DFT results

compound; symmetry; system; method; result
Lu2Ge2O5; No. 164; fixed Sc2Ge2O5 cell; rev-vdW-DF2; "reflectance at 589 nm 24.32 %; refractive index at 589 nm 2.899; extinction coefficient at 589 nm 0.344; refractive index at 193 nm 1.999; extinction coefficient at 193 nm 1.465"
SrCu2Se4; I41/a; -; GGA-PBEsol; "reflectance at 589 nm 40.57 %; refractive index at 589 nm 1.644; extinction coefficient at 589 nm 2.018; refractive index at 193 nm 1.669; extinction coefficient at 193 nm 1.529"
NbCo2Ag; No. 221; -; LAK; "reflectance at 589 nm 56.52 %; refractive index at 589 nm 3.977; extinction coefficient at 589 nm 3.437; refractive index at 193 nm 1.074; extinction coefficient at 193 nm 2.066"
VSn2TaTe7Se; Pm; at 8 GPa; r2SCAN-L; "reflectance at 589 nm 48.50 %; refractive index at 589 nm 3.078; extinction coefficient at 589 nm 2.698; refractive index at 193 nm 1.370; extinction coefficient at 193 nm 2.289"
Mo3Al2; P4/mbm; at 10 GPa; LAK; "reflectance at 589 nm 44.05 %; refractive index at 589 nm 3.335; extinction coefficient at 589 nm 2.247; refractive index at 193 nm 1.486; extinction coefficient at 193 nm 1.987"
MgZnGeO4; Cm; -; HSE06+BSE; "reflectance at 589 nm 10.37 %; refractive index at 589 nm 1.950"
VCoCd2; No. 123; -; GGA-PBEsol; "reflectance at 589 nm 54.41 %; refractive index at 589 nm 3.075; extinction coefficient at 589 nm 3.221; refractive index at 193 nm 1.082; extinction coefficient at 193 nm 2.087"
Hg2Mg2S3Te; P4mm; on the lattice of Hg2Cd2S3Te; GGA-PBEsol; "reflectance at 589 nm 30.07 %; refractive index at 589 nm 2.938; extinction coefficient at 589 nm 1.140; refractive index at 193 nm 1.841; extinction coefficient at 193 nm 1.756"
Nb2MoGe2Si4; No. 5; under 6 GPa; rVV10; "reflectance at 589 nm 54.80 %; refractive index at 589 nm 5.221; extinction coefficient at 589 nm 2.739; refractive index at 193 nm 1.817; extinction coefficient at 193 nm 3.622"
ZnBi2O6; No. 5; -; r²SCAN; "reflectance at 589 nm 25.67 %; refractive index at 589 nm 2.779; extinction coefficient at 589 nm 0.821; refractive index at 193 nm 1.900; extinction coefficient at 193 nm 0.585"
TaMnNi5Rh; No. 47; -0.8% uniaxial deformation along [010]; GGA-PBEsol; "reflectance at 589 nm 64.46 %; refractive index at 589 nm 4.292; extinction coefficient at 589 nm 4.505; refractive index at 193 nm 1.065; extinction coefficient at 193 nm 2.194"
CoV2Si2; P4/mbm; -; GGA-PBEsol; "reflectance at 589 nm 55.52 %; refractive index at 589 nm 3.861; refractive index at 193 nm 2.296; extinction coefficient at 193 nm 1.949"
Hf2V6SiGe3; No. 5; fixed Hf2Ta6SiGe3 cell; r²SCAN; "reflectance at 589 nm 53.38 %; refractive index at 589 nm 3.113; extinction coefficient at 589 nm 3.129; refractive index at 193 nm 1.508; extinction coefficient at 193 nm 2.368"
A15 Cr3Ge; -; -; SCAN; "reflectance at 589 nm 66.95 %; refractive index at 589 nm 4.391; extinction coefficient at 589 nm 4.908; refractive index at 193 nm 1.755; extinction coefficient at 193 nm 2.033"
Be6CdHgS8; No. 216; -; HSE06+BSE; "reflectance at 589 nm 18.41 %; refractive index at 589 nm 2.503"
Y4LuP5; No. 87; (001) plane strained biaxially by +3%; OFR2; "reflectance at 589 nm 37.58 %; refractive index at 589 nm 3.329; extinction coefficient at 589 nm 1.611; refractive index at 193 nm 1.689; extinction coefficient at 193 nm 2.217"
YPd5Te; P4/mmm; -; revTPSS; "reflectance at 589 nm 58.46 %; refractive index at 589 nm 3.079; extinction coefficient at 589 nm 3.607; refractive index at 193 nm 1.492; extinction coefficient at 193 nm 1.806"
Ta4NbGa3; No. 139; -; LAK; "reflectance at 589 nm 54.69 %; refractive index at 589 nm 3.253; refractive index at 193 nm 1.914; extinction coefficient at 193 nm 2.397"
Ta2TiWCo8; P-4m2; at 8 GPa; N12; "reflectance at 589 nm 60.79 %; refractive index at 589 nm 2.957; extinction coefficient at 589 nm 3.809; refractive index at 193 nm 0.976; extinction coefficient at 193 nm 2.483"
TiMoNiRu5; No. 25; fixed TiMoNiAl5 cell; r²SCAN; "reflectance at 589 nm 69.21 %; refractive index at 589 nm 3.883; extinction coefficient at 589 nm 5.157; refractive index at 193 nm 0.755; extinction coefficient at 193 nm 2.543"
Mo2N; No. 141; +2.4% uniaxial deformation along [110]; SCAN; "reflectance at 589 nm 55.87 %; refractive index at 589 nm 4.154; extinction coefficient at 589 nm 3.330; refractive index at 193 nm 1.654; extinction coefficient at 193 nm 2.489"
TiNi4Al5; No. 123; (001) plane strained biaxially by +2%; TM; "reflectance at 589 nm 48.67 %; refractive index at 589 nm 2.480; extinction coefficient at 589 nm 2.686; refractive index at 193 nm 1.601; extinction coefficient at 193 nm 2.335"
Mg4GaSn5; P4/mmm; +3% uniaxial strain along [110]; GGA-PBEsol; "reflectance at 589 nm 74.99 %; refractive index at 589 nm 2.530; extinction coefficient at 589 nm 5.292; refractive index at 193 nm 0.205; extinction coefficient at 193 nm 1.948"
Ti2NbMn3; No. 123; -0.75% uniaxial deformation along [001]; r²SCAN; "reflectance at 589 nm 56.96 %; refractive index at 589 nm 5.075; extinction coefficient at 589 nm 3.203; refractive index at 193 nm 0.742; extinction coefficient at 193 nm 2.678"
VWTi2C4; No. 166; -; GGA-PBEsol; "reflectance at 589 nm 43.68 %; refractive index at 589 nm 3.494; extinction coefficient at 589 nm 2.149; refractive index at 193 nm 2.014; extinction coefficient at 193 nm 2.415"
AgSbS2; Pma2; -; TM; "reflectance at 589 nm 54.50 %; extinction coefficient at 589 nm 3.211; refractive index at 193 nm 1.371; extinction coefficient at 193 nm 1.845"
In2AlSb3; No. 63; -; HLE17; "reflectance at 589 nm 71.86 %; refractive index at 589 nm 2.836; extinction coefficient at 589 nm 5.060; refractive index at 193 nm 0.706; extinction coefficient at 193 nm 2.272"
Cu2HgSnSSe3; No. 39; -; GGA-PBEsol; "reflectance at 589 nm 29.50 %; refractive index at 589 nm 2.866; extinction coefficient at 589 nm 1.146; refractive index at 193 nm 1.861; extinction coefficient at 193 nm 1.920"
Ti4N3; No. 139; under 10 GPa; r²SCAN; "reflectance at 589 nm 56.59 %; refractive index at 589 nm 2.491; extinction coefficient at 589 nm 3.281; refractive index at 193 nm 2.062; extinction coefficient at 193 nm 1.712"
AgAuS2; No. 12; +2.25% biaxial (010) strain at constant perpendicular cell length; r2SCAN+D3(BJ); "reflectance at 589 nm 41.62 %; refractive index at 589 nm 2.971; extinction coefficient at 589 nm 2.142; refractive index at 193 nm 1.854; extinction coefficient at 193 nm 2.036"
Ca2InGaN2; No. 99; -; GGA-PBEsol; "reflectance at 589 nm 29.75 %; refractive index at 589 nm 2.380; extinction coefficient at 589 nm 1.459; refractive index at 193 nm 1.346; extinction coefficient at 193 nm 1.516"
Pt5Au; No. 65; -; TM; "reflectance at 589 nm 75.50 %; refractive index at 589 nm 1.996; extinction coefficient at 589 nm 4.859; refractive index at 193 nm 1.617; extinction coefficient at 193 nm 1.244"